{"formula": "monoclinic zirconia", "case": "V_O–Sc_Zr complex, charge +2, spin 1/2, on the O site with 3 Zr at a mean 2.09 Å, about C1 symmetry", "xc": "PBEsol on HSE06 geometries", "sum of O atomic spin populations [electrons]": 1.03, "sum of Sc atomic spin populations [electrons]": -0.01, "sum of Zr atomic spin populations [electrons]": -0.02}
{"formula": "dissociation of adsorbed (CH3)3CNH2 into adsorbed (CH3)3CNH and H on Mo(110) at an EtCp precoverage of 2.3 nm⁻²", "case": "1.75 nm² cell", "xc": "harmonic transition-state theory on RPBE//rev-vdW-DF2", "remark": "any barrier to entering the layer is left out; may be too fast, as any rise to the separated fragments isn't counted", "log10 of the reactive uptake coefficient at 300 °C, excluding site blocking by the layer": -19.2}
{"formula": "As-doped GaN (P63mc, 2.78% of N sites substituted, 1.2×10²¹ cm⁻³)", "case": "periodic array of neutral dopants, at the undoped r2SCAN lattice", "xc": "r2SCAN", "remark": "not checked against measurements", "mean stress-free linear lattice strain [%]": 0.700, "relative change in lattice parameter c on relaxing the cell [%]": 0.727, "stress-free strain perpendicular to c [%]": 0.687, "solute lattice expansion coefficient (linear strain per solute number density) [Å³]": 5.74, "computed bandgap shift caused solely by the dopants' lattice strain [eV]": -0.142}
{"formula": "Cu2Al3", "sg": "P-3m1, No. 164", "case": "substrate-free layer, 0.2 nm thick, parallel to the (11-20) plane, 1 atomic layer", "xc": "r2SCAN", "remark": "not checked against measurements", "energy per atom relative to the bulk crystal at 0 K [eV atom⁻¹]": 1.068, "energy relative to bulk, normalised to the nominal surface area (T = 0 K) [J/m2]": 1.21}
{"formula": "amorphous gallium zinc oxide with an atomic Ga:Zn ratio of 1:2", "case": "O atom (neighbours Ga at 1.83 Å (which has 3 O), Ga at 1.91 Å (5 O), Zn at 1.98 Å (4 O); 2.83 Å from the defect) at an O vacancy (charge +1; the missing O was bonded to 3 Ga and 1 Zn; nearest metals Ga at 1.7 Å, Ga at 1.9 Å, Ga at 2.3 Å, Zn at 2.4 Å and Ga at 3.1 Å)", "xc": "HSE06 on r²SCAN geometries", "remark": "a learned potential made the glass; this form is never the stable one in HSE06", "Ns↑ − Ns↓ in the atom's PAW sphere [electrons]": 0.005, "p component of the local spin magnetization in the PAW sphere [electrons]": 0.046}
{"formula": "gas-phase reaction HfHF3 + H2 → HfH2F2 + HF", "xc": "ωB97X-D3(BJ)", "ΔS_rxn at 298 K and 1 bar [J/(mol K)]": 24.0, "zero-point energy difference (products minus reactants) [kJ/mol]": 8.3}
{"formula": "SiHI2/CoSi2(111) (Si termination, CO precoverage 3.6 nm⁻²)", "case": "1.12 nm² cell", "xc": "optB88-vdW//rev-vdW-DF2", "remark": "the same calculation in rev-vdW-DF2 missed its lab check on clean surfaces; an adsorbed state may be short-lived", "change in adsorption energy relative to the clean surface (positive = weaker binding) [eV]": 0.29}
{"formula": "amorphous Ta2O5 surface at a coverage of 4.7 OH per nm²", "case": "O atom (in C8H20N2OTa; bonded to H and Ta) of the adsorbed product of the step O-Ta(NtBu)(NEt2)2* + H2O → O-Ta(NtBu)(NEt2)(OH)* + HNEt2 (earlier: Ta(NtBu)(NEt2)3 binds at O-H and loses NEt2 as HNEt2), coverage 0.79 per nm²", "xc": "PBEsol ΔSCF on r²SCAN+rVV10 geometries", "remark": "its lab check passed, but had no case like this; one small patch, and a learned potential made the glass; the surface is metastable, as it has a lower form; the product may have lower forms", "EB(O 1s) (adsorbate-free surface E_vac = 0, calibrated to one experimental line) [eV]": 536.95, "O 1s binding energy shift relative to the substrate peak [eV]": 1.60}
{"formula": "4H-silicon carbide", "sg": "P6_3mc, No. 186", "case": "defect pair of vanadium at the Si position and P at the C position, 4H polytype, charge +1, spin 1/2, on the quasi-cubic site of C and the quasi-cubic site of Si, about Cs symmetry, nucleus: Si with 3 C at 1.86 to 1.87 Å and 1 P at 2.17 Å, 3.76 Å from the atom with the most spin, mean of 2 alike", "xc": "DD-PBE0 on HSE06 geometries", "remark": "the isotropic part lacks core polarization", "isotropic hyperfine constant a(²⁹Si) [MHz]": -9.15, "silicon-29 dipolar hyperfine coupling constant (A∥ − A_iso)/2 [MHz]": -1.13}
{"formula": "AlCl3(ads) → AlCl2(ads) + Cl(ads) on Al-terminated RuAl(100) at an Cl precoverage of 5.6 nm⁻²", "case": "1.07 nm² cell", "xc": "RPBE//rev-vdW-DF2", "remark": "the saddle has no imaginary mode on a rigid slab; the search may have missed a lower arrangement of the layer; the clean surface's value is doubtful", "ETS(covered) − ETS(clean), both relative to the gas phase [eV]": 1.25}
{"formula": "amorphous In-Ga-Zn oxide (In:Ga:Zn = 2:1:2)", "case": "O atom (bonded to 3 In and 1 Zn; 3.69 Å from the defect) at interstitial H (charge +1; as a hydroxyl; nearest metals In at 2.6 Å, In at 2.7 Å, Ga at 2.7 Å, In at 2.8 Å and In at 3.0 Å)", "xc": "LAK on r²SCAN geometries", "remark": "such values missed their lab check; a learned potential made the glass", "nuclear quadrupole coupling constant C_Q of ¹⁷O [MHz]": -3.23}
{"formula": "amorphous indium gallium oxide with an atomic In:Ga ratio of 2:1", "case": "O atom (bonded to 4 In at 2.17 to 2.26 Å), defect-free, quenched sample 7", "xc": "r2SCAN", "remark": "such values missed their lab check; a learned potential made the glass", "nuclear quadrupole coupling constant C_Q of ¹⁷O [MHz]": -2.93, "electric field gradient asymmetry parameter": 0.60}
{"formula": "sapphire (alumina)", "case": "W_i, net spin 0 μB at charge 0 and 1 μB at charge -1", "xc": "HSE06", "remark": "a lower electronic state was found; one charge is never the lowest (negative U); one vibration describes it poorly; from an extrapolated curve; such barriers missed their lab check, and real ones can be far lower", "classical e⁻ capture barrier (CCD curve crossing, q_initial = 0) [eV]": 0.84, "Marcus activation energy for electron capture by the defect in charge state 0 [eV]": 0.40, "Marcus barrier for hole capture in charge state -1 [eV]": 1.75}
{"formula": "the gas-phase abstraction Hf(N(CH3)2)3Cp + CH3 → Hf(CH3NCH2)(N(CH3)2)2Cp + CH4", "xc": "PW6B95-D3(BJ)//ωB97X-D3(BJ)", "remark": "the same calculation in ωB97M-V missed its lab check on activation energies", "Δ‡H at 298 K (doublet PES, referenced to separated reactants) [kJ/mol]": 15.2}
{"formula": "carbon interstitial (C_i) in the vicinity of the Al2O3–4H-SiC(0001) interface", "case": "1.7 Å into the 4H-SiC from interface 2, the C face, (000-1), of 4H-SiC against Al2O3, bonded to 2 C at charge +2, bonded to 2 C + 1 Si at charge -2", "xc": "HSE06", "remark": "one site in one model; a metastable level; includes a wider rearrangement of the stack; the defect moves or rebonds away from this site; not converged with the cell's size; this method missed its lab check", "ε(+1/0) − E_VBM, a-Al2O3 [eV]": 3.33, "thermodynamic transition level (+1/0), energy below the conduction band minimum of amorphous Al2O3 [eV]": 2.10}
{"formula": "dissociation of adsorbed AlI3 into adsorbed AlI2 and I on CO-precovered Al/Co-terminated CoAl(110) (6.6 CO/nm²)", "case": "0.91 nm² cell", "xc": "r²SCAN+rVV10//rev-vdW-DF2", "remark": "the same calculation in rev-vdW-DF2 missed its lab check on clean surfaces' barriers; the saddle has no imaginary mode on a rigid slab; the layer rearranges into a higher form than its reference, and a lower one may exist; the slab's lower magnetic state isn't used; it binds differently on the clean surface", "ETS(covered) − ETS(clean), both relative to the gas phase [eV]": 2.51}
{"formula": "AlH(CH3)2* + NiCl2* -> AlH(CH3)2Cl* + NiCl* on Al-terminated NiAl (100)", "xc": "RPBE//rev-vdW-DF2", "remark": "this method puts whole depositions too far uphill; a bond is so stretched that an adsorbate may be little more than its pieces", "reaction energy with each species adsorbed separately [eV]": 0.04}
{"formula": "the reaction Cu(hfac)(cod)(g) + 2 Al(CH3)3(g) → CuAl(s) + Al(hfac)(CH3)2(g) + 1/2 cod(g) + 1/2 cyclo[CHCHCHCHCHCHCHCH](g) + 1/2 C2H4(g) + 3 CH4(g)", "case": "cod: 1,5-cyclooctadiene, hfac: hexafluoroacetylacetonate", "xc": "rev-vdW-DF2", "remark": "this method missed its lab check, putting depositions too far uphill", "electronic energy of reaction [eV]": -2.69, "reaction free energy at 200 °C with each gas at 1 bar [eV]": -3.96, "reaction free energy at 300 °C with each gas at 1 bar [eV]": -4.21, "reaction free energy at 400 °C with each gas at 1 bar [eV]": -4.45}
{"formula": "ordered In0.5Al0.5P", "sg": "P-4m2, No. 115", "case": "Sb_In", "xc": "HSE06", "most positive stable charge state [e]": 2, "lowest stable charge state q [e]": -1}
{"formula": "BiSbTe3", "sg": "P2/m, No. 10", "case": "B_i, an ordered alloy", "xc": "HSE06", "remark": "a lower state may be missing; a further charge may be stable; this method missed its lab check", "lowest stable charge state q [e]": 0.00}
{"formula": "amorphous indium zinc oxide with an atomic In:Zn ratio of 1:3", "case": "Zn atom (neighbours O at 1.95, 1.98 and 2.05 Å; H at 1.70 Å; nearest metal In at 3.03 Å; 1.7 Å from the defect) at an O vacancy holding one H (charge -1; as H on metal; the missing O was bonded to 1 In and 3 Zn; nearest metals Zn at 1.5 Å, Zn at 1.9 Å, In at 2.2 Å, Zn at 2.7 Å and Zn at 2.9 Å)", "xc": "r²SCAN ΔSCF", "remark": "not checked against measurements; a learned potential made the glass; it may ionize in a larger cell; metals trap two of the electrons, and in HSE06 such forms are almost never as stable as charge +1; without the cell's charged background, about 0.2 eV higher per unit of positive charge", "Zn 2p XPS binding energy shift vs. the mean over Zn atoms in the defect-free film [eV]": 0.11}
{"formula": "MoN", "sg": "Pnma", "case": "Be on N's site", "xc": "PBEsol on r²SCAN geometries", "remark": "not checked against measurements; the perfect host can distort, which makes this less sure", "dissolution energy of Be with bulk Be and N2 as reference states [eV]": 2.93}
{"formula": "abstraction SiH3N(CH3)2(g) + Br(g) → SiH3N(CH2)(CH3)(g) + HBr(g)", "xc": "collision-limit rate theory on ωB97M-V//ωB97X-D3(BJ)", "remark": "no saddle was found, and the real rate may be far lower", "log10 of an upper limit on the rate constant (cm³ molecule⁻¹ s⁻¹) at 100 °C in the high-pressure limit": -10.8, "log10 of an upper limit on the rate constant (cm³ molecule⁻¹ s⁻¹) at 200 °C in the high-pressure limit": -10.1, "log10 of an upper limit on the rate constant (cm³ molecule⁻¹ s⁻¹) at 300 °C in the high-pressure limit": -9.8, "log10 of an upper limit on the rate constant (cm³ molecule⁻¹ s⁻¹) at 400 °C in the high-pressure limit": -9.5}
{"formula": "nickel germanide", "sg": "Pnma, No. 62", "case": "MnP-type structure, axes b < a < c, in tension along [001], other stresses relaxed", "xc": "r2SCAN", "small-strain Young's modulus [GPa]": 134}
{"formula": "gas-phase dissociative electron attachment e⁻ + TeH(OtBu) → TeH + OtBu⁻", "xc": "B2GP-PLYP-D3(BJ)//ωB97X-D3(BJ)", "remark": "not checked against measurements", "Eth (thermochemical, 0 K) [eV]": 0.30}
{"formula": "ordered Hf0.5Zr0.5O2", "sg": "Pc, No. 7", "case": "V_O–La_Zr complex, on the O site with 1 Hf + 2 Zr neighbours at a mean 2.11 Å, net spin 1 μB at charge -2 and 0 μB at charge -3", "xc": "r2SCAN", "remark": "one charge is never the lowest (negative U); such energies were too low in their lab check", "vertical optical ionization energy, electron to the conduction band, initial charge state -3 [eV]": 0.83}
{"formula": "reaction AlI* + H* → Al* + HI* on Al/Cu-terminated θ-CuAl2(101)", "xc": "rev-vdW-DF2", "remark": "this method puts whole depositions too far uphill", "reaction energy with each species adsorbed separately [eV]": 1.48}
{"formula": "amorphous indium zinc oxide with an atomic In:Zn ratio of 1:2", "case": "O atom (bonded to 2 In and 1 Zn; 3.77 Å from the defect) at an O vacancy with two H 4.3 Å away (charge 0; as two H on metals; the missing O was bonded to 4 In; the metals nearest to the vacant site are In at 2.2 Å, In at 2.7 Å, In at 2.7 Å, In at 2.9 Å and Zn at 3.0 Å)", "xc": "HSE06 on r²SCAN geometries", "remark": "such values missed their lab check; a learned potential made the glass; includes a lasting rearrangement of the glass", "nuclear quadrupole coupling constant C_Q of ¹⁷O [MHz]": 4.25}
{"formula": "thermally activated (plasma-free) ALD of Ti5Si3 on Ti5Si3(0001) exposing both Si and Ti, half-cycles in the order Ti(C6H6)2, SiH3Cl", "case": "doses: 10 Pa for 2 s then 100 Pa for 10 s, with 5 s purges", "xc": "a mean-field microkinetic model on rev-vdW-DF2 (worse than guessing on published processes)", "remark": "this model missed its lab check; growth from the precursor alone may be false; the model has no sink for the precursor's carbon, so any that stays limits growth; no growth of Ti5Si3, with solid SiC favoured; that may be false, as this functional puts deposition too far uphill", "net Si growth per cycle at 300 °C [atoms/nm²]": 0.00, "net Ti growth per cycle at 300 °C [atoms/nm²]": 0.00, "net Si growth per cycle at 400 °C [atoms/nm²]": 0.00, "net Ti growth per cycle at 400 °C [atoms/nm²]": 0.00}
{"formula": "gas-phase dissociation GaMe2(NC4H8) → GaMe(NC4H8) + CH3", "case": "ligand: pyrrolidino", "xc": "CCSD(T)//ωB97X-D3(BJ)", "remark": "not checked against measurements", "BDE at 0 K [eV]": 3.32}
{"formula": "NbOI2-structured NbOI2 in the monolayer limit", "case": "at -2% strain along the halogen-bridged axis with the other axis held, uniform polarization reversal at fixed lattice, s is the path length over all atoms", "xc": "r²SCAN+rVV10", "remark": "not checked against measurements", "E(s) − E(0) at s = 0.04 Å [meV per 8-atom cell]": 1.9, "E(s) − E(0) at s = 0.07 Å [meV per 8-atom cell]": 6.8, "E(s) − E(0) at s = 0.12 Å [meV per 8-atom cell]": 11.9, "E(s) − E(0) at s = 0.18 Å [meV per 8-atom cell]": 6.5, "E(s) − E(0) at s = 0.23 Å [meV per 8-atom cell]": 3.7}
{"formula": "gas-phase dissociative ionization e⁻ + Sn(OH)(iPr-amd) → Sn(iPr-amd) + OH⁺ + 2 e⁻", "case": "iPr-amd: N,N'-diisopropylacetamidinato", "xc": "B2GP-PLYP-D3(BJ)//ωB97X-D3(BJ)", "remark": "not checked against measurements", "Eth (thermochemical, 0 K) [eV]": 16.83}